Calculated properties

Crystal; Space group; Theory; Remark; Energy relative to the composition-weighted average of BaMg2Bi2 and CaMg2Bi2 in their I4/mmm forms [meV/atom]
BaCaMg4Bi4; Cmmm, no. 65; DFT-r2SCAN; doubtful: the cell and its end members may not have kept one structure; 4.991